Computed values

With one-shot HSE06 on r2SCAN+rVV10 orbitals and geometries, we obtain for a free-standing (001) film of 6 cation layers cut from monoclinic (P21/c) ZrO2 (2×1 cell, bare, doped with 1 Al for Zr and 1 F for O per 54 Å² cell, dopants in the outermost cation layer) (remark: the same calculation in r2SCAN+rVV10 missed its lab check) an energy of segregation from the centre of the film (negative if exothermic) of -1.683 eV per Al.

With r2SCAN+rVV10, we obtain for the reaction Ga* + F* + Hacnac(g) → Ga(acnac)* + HF(g) (acnac = 4-iminopent-2-en-2-olate) at a top Ga atom (originally bonded to 5 F) on GaF3(01-12) at its fivefold site (2.01 nm² cell) (remark: not checked against measurements) a reaction energy of ligand uptake of -1.33 eV.

With BEEF-vdW on rev-vdW-DF2 geometries, we obtain for an ordered monolayer of the carboxylic acid C19H38O2 (R-COOH → RCOO* + ½ H2, R = octadecyl) on bare Al(111) substrate (molecular coverage 4.15 nm⁻², 2 per periodic cell) (remark: not checked against measurements) a substrate work function before coating of 4.27 eV.

With r2SCAN, we obtain for Ar migration by the interstitial mechanism in cubic BAs (F-43m) (path: the lowest for long-range travel, charge 0) (remark: not checked against measurements) a lowest eigenvalue of the saddle-point elastic dipole tensor relative to the orientation-averaged ground state (positive for lattice expansion) of -4.0 eV, a middle principal value of the elastic dipole difference between the transition state and the orientational average of the ground state, positive for expansion of -2.8 eV and a highest principal value of the activation elastic dipole tensor (saddle point minus orientation-averaged ground state, positive for expansion) of 19.7 eV.

With r2SCAN-D4/SMD//B3LYP-D4, we obtain for HF-mediated In–As bond scission in the InAs model cluster In(OH)2(H2O)-AsH2 in water (alternative path (not the lowest found) with the incoming ligand adding to the metal first, 6 extra explicit waters, 1 M etchant) (remark: this method missed its lab check; rough, as a constrained structure stands in for a saddle; the metal has fewer neighbors than in many solids, so may react far more easily than its film; the metal may hold too few waters; ωB97M-V's barriers on metals are below measured ones) a largest free energy barrier at 25 °C measured from the reactants or any preceding minimum of 80.4 kJ mol⁻¹.

Calculations on the reaction O-H* + In(NMe2)3 → O-In(NMe2)2* + HNMe2 (first ligand exchange) on hydroxylated β-Ga2O3(010), with 5.8 terminal OH and 5.8 bridging OH per nm² (1.37 nm² cell) with RPBE//r2SCAN+rVV10 (remark: r2SCAN+rVV10 missed its lab check on barriers; a barrierless path may exist) yield an ETS relative to separated reactants of -0.20 eV and a reverse barrier from the adsorbed products of 0.04 eV.

With binary-encounter-Bethe (BEB) theory on G0W0 levels//ωB97X-D3(BJ), we obtain for gaseous NF2 (name: nitrogen difluoride) (remark: not checked against measurements) an electron-impact total ionization cross section (TICS) at 15 eV of 0.0693 Å², an electron-impact total ionization cross section (TICS) at 20 eV of 0.474 Å², an electron-impact total ionization cross section (TICS) at 30 eV of 1.66 Å², an electron-impact total ionization cross section (TICS) at 50 eV of 3.07 Å², an electron-impact total ionization cross section (TICS) at 70 eV of 3.69 Å² and an electron-impact total ionization cross section (TICS) at 100 eV of 4.01 Å².

Calculations on InGaZnO4 (R3m) with Nb on 4% of the Ga sites (4.9×10²⁰ cm⁻³) (crystal with Ga and Zn in separate layers, periodic array of neutral dopants, at the undoped r2SCAN lattice, site symmetry m, no spin-orbit coupling) with r2SCAN (remark: the same calculation in HSE06 missed its lab check) yield an electron optical effective mass of 0.422 mₑ and an unscreened Drude plasma energy of 1.79 eV.

Calculations on a Ca-on-Al substitution neighboring a Ga-on-Al substitution in alpha-Al2O3 (R-3c) (defect charge 0, electron spin 1/2, point symmetry ~C1) with PBEsol on HSE06 geometries yield a combined contribution of all aluminum atoms to the net spin magnetisation of -0.01 electrons, a combined contribution of all calcium atoms to the net spin magnetisation of 0.01 electrons, a combined contribution of all gallium atoms to the net spin magnetisation of 0.00 electrons and a combined contribution of all oxygen atoms to the net spin magnetisation of 1.00 electrons.

With PBEsol ΔSCF on r2SCAN+rVV10 geometries, we obtain for a surface Hf atom (bonded to 6 O, and to N of the adsorbate; 3.0 Å below the adsorbate-free surface's top heavy atom) beside the adsorbed product of the step O-Hf(NMe2)3* + H2O → O-Hf(NMe2)2(OH)* + HNMe2 (earlier: Hf(NMe2)4 binds at O-H and loses NMe2 as HNMe2) on a-HfO2 functionalized with OH at 6.7 groups/nm² (adsorbed at a surface density of 0.84 × 10¹⁴ per cm²) (remark: its lab check passed, but had no case like this; one small patch, and a learned potential made the glass; its calibration, in a metal, may not carry over; the product may have lower forms; less sure for a transition metal in a compound) a Hf 4f7/2 core-level binding energy (CLBE, from the surface's pre-adsorption vacuum level, aligned to one measured peak) of 20.61 eV.

With DD-RSH-CAM, we obtain for an As-on-La substitution in rhombohedral LaAlO3 (remark: r2SCAN misplaces the host's 4f levels; the host's gap may be too wide) a (2+/0) defect level above the top of the valence band of 1.79 eV, a (2+/0) defect level below the bottom of the conduction band of 4.62 eV, a (0/1-) defect level above the top of the valence band of 4.92 eV, a (0/1-) defect level below the bottom of the conduction band of 1.50 eV, a (1-/2-) defect level above the top of the valence band of 5.30 eV and a (1-/2-) defect level below the bottom of the conduction band of 1.12 eV.

Calculations on an O atom (bonded to 1 In and 2 Ga; 3.91 Å from the defect) at interstitial H (charge +1; as a hydroxyl; nearest metals Ga at 2.4 Å, Zn at 2.4 Å, Zn at 2.6 Å, In at 2.6 Å and In at 2.7 Å) in amorphous 3:2:1 indium-gallium-zinc oxide with HSE06 on r2SCAN geometries (remark: such values missed their lab check; a learned potential made the glass) yield a C_Q (e²qQ/h) of ¹⁷O of 4.74 MHz.

Calculations on an O atom (bonded to 4 In; 3.24 Å from the defect) at interstitial H (charge -1; as H on metal; nearest metals In at 1.8 Å, In at 1.9 Å, In at 3.0 Å, In at 3.1 Å and In at 3.1 Å) in a-In-Ga-O (cation ratio In:Ga = 3:1) with HSE06 on r2SCAN geometries (remark: such values missed their lab check; a learned potential made the glass; usually not the lowest form at this charge) yield a C_Q (e²qQ/h) of ¹⁷O of -1.59 MHz.

Calculations on a Ti-on-Hf substitution in HfSiO4 (I4_1/amd) (charge +1, spin 1/2, about C1 symmetry, nucleus: Ti with 7 O at 1.93 to 2.23 Å, part of the defect, 2.82 Å from the atom with the most spin) with r2SCAN on HSE06 geometries yield a Voronoi spin population of the atom of -0.008 electrons.

With r2SCAN, we obtain for a Zn atom (bonded to 5 O; to 4 O without the defect; 3.98 Å from the defect) at interstitial H (charge -1; as H on metal; nearest metals Zn at 1.7 Å, Zn at 1.8 Å, Ga at 3.0 Å, Ga at 3.1 Å and Ga at 3.1 Å) in a-Ga-Zn-O (cation ratio Ga:Zn = 1:1) (remark: such values missed their lab check; a learned potential made the glass; usually not the lowest form at this charge) a C_Q (e²qQ/h) of ⁶⁷Zn of -30.0 MHz and an asymmetry parameter η of the electric field gradient tensor of 0.85.

Calculations on diffusion of the pair of substitutional S and a vacancy on Al sites along the coincidence interface of Al3Sc(111) with Ta-terminated WC-type TaN(0001) (matched at 1:4 surface cells, rotated by 0°, TaN strained by -1.6% and -1.6%) with RPBE (remark: the same calculation in r2SCAN missed its lab check; an idealized interface) yield a ΔEm ([10-1]) of 1.13 eV, a ΔEm ([-12-1]) of 1.13 eV, a minimum migration barrier over directions, relative to the bulk value of -0.10 eV and a migration barrier in the easiest direction minus the bulk's, plus the segregation energy of -0.14 eV.